{"compound": "MgZnO2 (space group 26, Pmc2₁) with an Mo concentration of 6.6×10²⁰ cm⁻³ on Zn sites (3.12% of them)", "system": "ordered alloy, periodic array of neutral dopants, at the undoped r2SCAN lattice, site symmetry 1, no spin-orbit coupling", "method": "r2SCAN", "remark": "the same calculation in HSE06 missed its lab check; another form is close in energy, and other methods may prefer it", "calculated band gap change of the undoped host at the same electron concentration in a jellium background [eV]": -0.014, "absorption-edge upshift ΔE (undoped host + jellium, same electron concentration n) [eV]": 0.747, "optical effective mass for the same electron doping modelled by a uniform neutralising background instead of dopants [m_e]": 0.438, "bare free-carrier plasmon energy of the impurity-free host with the same number of added electrons in jellium [eV]": 1.44}
{"compound": "In-site-doped InSb (F-43m) with 4.5×10²⁰ Sn atoms per cm³ (3.12% of that sublattice)", "system": "neutral dopant repeated periodically, cell clamped at the dopant-free r2SCAN+rVV10 lattice, SO coupling ignored", "method": "r2SCAN", "remark": "the same calculation in HSE06 missed its lab check", "calculated band gap change of the undoped host at the same electron concentration in a jellium background [eV]": -0.002}
{"compound": "Zn-site-doped ZnSe (F-43m) with 6.9×10²⁰ Li atoms per cm³ (3.12% of that sublattice)", "system": "neutral dopants on a regular lattice, r2SCAN cell of the dopant-free crystal, SOC off", "method": "LAK on r2SCAN geometries", "remark": "the same calculation in HSE06 missed its lab check", "calculated host band gap change from the same number of free holes alone (jellium countercharge, no dopant atoms) [eV]": 0.013, "increase in the absorption threshold energy on adding the same number of holes to the undoped host in jellium [eV]": 0.282, "m*h,opt of the undoped host at matched carrier density with jellium compensation [m_e]": 0.721, "unscreened free-carrier plasma energy of the dopant-free host under p-type jellium doping to the same carrier concentration [eV]": 1.15}
{"compound": "Br_Se-doped wurtzite CdSe (P63mc, 6.25% of Se sites, 1.1×10²¹ cm⁻³)", "system": "neutral dopant repeated periodically, cell clamped at the dopant-free r2SCAN+rVV10 lattice, SO coupling ignored", "method": "HSE06 on r2SCAN geometries", "remark": "this method missed its lab check", "calculated band gap change of the undoped host at the same electron concentration in a jellium background [eV]": -0.128, "absorption-edge upshift ΔE (undoped host + jellium, same electron concentration n) [eV]": 1.534, "optical effective mass for the same electron doping modelled by a uniform neutralising background instead of dopants [m_e]": 0.433, "bare free-carrier plasmon energy of the impurity-free host with the same number of added electrons in jellium [eV]": 1.87}
{"compound": "GaAlAs2 (P-4m2) with Se on 3.12% of the As sites (6.8×10²⁰ cm⁻³)", "system": "ordered alloy, periodic array of neutral dopants, at the undoped r2SCAN lattice, no spin-orbit coupling", "method": "r2SCAN", "remark": "the same calculation in HSE06 missed its lab check", "calculated band gap change of the undoped host at the same electron concentration in a jellium background [eV]": -0.003}
{"compound": "Si-site-doped SiGe (F-43m) with 7.3×10²⁰ Mg atoms per cm³ (3.12% of that sublattice)", "system": "ordered alloy supercell, periodic charge-neutral doping, pristine r2SCAN lattice constants, SOC not included", "method": "TASK on r2SCAN geometries", "remark": "the same calculation in HSE06 missed its lab check", "calculated host band gap change from the same number of free holes alone (jellium countercharge, no dopant atoms) [eV]": 0.035, "m*h,opt of the undoped host at matched carrier density with jellium compensation [m_e]": 0.323, "unscreened free-carrier plasma energy of the dopant-free host under p-type jellium doping to the same carrier concentration [eV]": 2.50}
{"compound": "sulfur-doped P6₃mc InN with 2.78% substitution on the nitrogen sublattice (8.9×10²⁰ dopant atoms/cm³)", "system": "neutral dopants on a regular lattice, r2SCAN cell of the dopant-free crystal, SOC off", "method": "HSE06 on r2SCAN geometries", "remark": "this method missed its lab check", "calculated band gap change of the undoped host at the same electron concentration in a jellium background [eV]": -0.088, "absorption-edge upshift ΔE (undoped host + jellium, same electron concentration n) [eV]": 1.678, "optical effective mass for the same electron doping modelled by a uniform neutralising background instead of dopants [m_e]": 0.381, "bare free-carrier plasmon energy of the impurity-free host with the same number of added electrons in jellium [eV]": 1.80}
{"compound": "MgZnO2(Pmc21):In_Zn 12.5%, 2.6×10²¹ cm⁻³", "system": "ordered alloy supercell, periodic charge-neutral doping, pristine r2SCAN lattice constants, SOC not included", "method": "r2SCAN", "remark": "the same calculation in HSE06 missed its lab check", "calculated band gap change of the undoped host at the same electron concentration in a jellium background [eV]": -0.062, "absorption-edge upshift ΔE (undoped host + jellium, same electron concentration n) [eV]": 1.539, "optical effective mass for the same electron doping modelled by a uniform neutralising background instead of dopants [m_e]": 0.599, "bare free-carrier plasmon energy of the impurity-free host with the same number of added electrons in jellium [eV]": 2.47}
{"compound": "Br-doped 2H-WSe2 (P63/mmc, 6.25% of Se sites substituted, 2.0×10²¹ cm⁻³)", "system": "neutral dopants periodically arranged in the layered bulk, cell fixed to the undoped r2SCAN+rVV10 one, spin-orbit interaction omitted", "method": "HSE06 on r2SCAN+rVV10 geometries", "remark": "this method missed its lab check", "calculated band gap change of the undoped host at the same electron concentration in a jellium background [eV]": -0.047}
{"compound": "germanium-doped P6₃mc ZnO with 2.08% substitution on the zinc sublattice (8.8×10²⁰ dopant atoms/cm³)", "system": "periodic doping, neutral charge state, lattice vectors held at pristine r2SCAN values, 3m symmetry at the dopant, SOC off", "method": "HSE06 on r2SCAN geometries", "remark": "this method missed its lab check", "calculated band gap change of the undoped host at the same electron concentration in a jellium background [eV]": -0.192, "absorption-edge upshift ΔE (undoped host + jellium, same electron concentration n) [eV]": 1.503, "optical effective mass for the same electron doping modelled by a uniform neutralising background instead of dopants [m_e]": 0.479, "bare free-carrier plasmon energy of the impurity-free host with the same number of added electrons in jellium [eV]": 2.25}
{"compound": "BP (space group F-43m) doped with Si to 1.3×10²¹ cm⁻³ (3.12% substitution of B)", "system": "neutral dopants on a regular lattice, r2SCAN cell of the dopant-free crystal, SOC off", "method": "LAK on r2SCAN geometries", "remark": "the same calculation in HSE06 missed its lab check", "calculated band gap change of the undoped host at the same electron concentration in a jellium background [eV]": -0.011, "optical effective mass for the same electron doping modelled by a uniform neutralising background instead of dopants [m_e]": 0.416, "bare free-carrier plasmon energy of the impurity-free host with the same number of added electrons in jellium [eV]": 2.11}
{"compound": "Br-doped cubic ZnS (F-43m) with 3.12% of the S sites substituted (8.0×10²⁰ cm⁻³)", "system": "neutral dopants on a regular lattice, r2SCAN cell of the dopant-free crystal, SOC off", "method": "r2SCAN", "remark": "the same calculation in HSE06 missed its lab check", "calculated band gap change of the undoped host at the same electron concentration in a jellium background [eV]": -0.018}
{"compound": "InAlP2 (space group P-4m2) in which Mg replaces 3.12% of the In atoms (3.4×10²⁰ cm⁻³)", "system": "ordered alloy supercell, periodic charge-neutral doping, pristine r2SCAN lattice constants, SOC not included", "method": "r2SCAN", "remark": "the same calculation in HSE06 missed its lab check", "calculated host band gap change from the same number of free holes alone (jellium countercharge, no dopant atoms) [eV]": 0.014, "m*h,opt of the undoped host at matched carrier density with jellium compensation [m_e]": 0.590, "unscreened free-carrier plasma energy of the dopant-free host under p-type jellium doping to the same carrier concentration [eV]": 0.892}
{"compound": "Te-site-doped ZnTe (F-43m) with 5.6×10²⁰ I atoms per cm³ (3.12% of that sublattice)", "system": "neutral dopant repeated periodically, cell clamped at the dopant-free r2SCAN+rVV10 lattice, SO coupling ignored", "method": "HSE06 on r2SCAN geometries", "remark": "this method missed its lab check", "calculated band gap change of the undoped host at the same electron concentration in a jellium background [eV]": -0.017}
{"compound": "MgZnO2 (Pmc21) with Cl on 1.56% of the O sites (6.6×10²⁰ cm⁻³)", "system": "ordered alloy, periodic array of neutral dopants, site beside 2 Mg and 2 Zn, at the undoped r2SCAN lattice, site symmetry m, no spin-orbit coupling", "method": "LAK on r2SCAN geometries", "remark": "the same calculation in HSE06 missed its lab check; another form is close in energy, and other methods may prefer it", "calculated band gap change of the undoped host at the same electron concentration in a jellium background [eV]": -0.004, "absorption-edge upshift ΔE (undoped host + jellium, same electron concentration n) [eV]": 0.742, "optical effective mass for the same electron doping modelled by a uniform neutralising background instead of dopants [m_e]": 0.440, "bare free-carrier plasmon energy of the impurity-free host with the same number of added electrons in jellium [eV]": 1.44}
{"compound": "GaAlAs2 (space group P-4m2) in which Si replaces 3.12% of the As atoms (6.8×10²⁰ cm⁻³)", "system": "ordered alloy supercell, periodic charge-neutral doping, pristine r2SCAN lattice constants, SOC not included", "method": "TASK on r2SCAN geometries", "remark": "the same calculation in HSE06 missed its lab check", "calculated host band gap change from the same number of free holes alone (jellium countercharge, no dopant atoms) [eV]": 0.015, "m*h,opt of the undoped host at matched carrier density with jellium compensation [m_e]": 0.481, "unscreened free-carrier plasma energy of the dopant-free host under p-type jellium doping to the same carrier concentration [eV]": 1.40}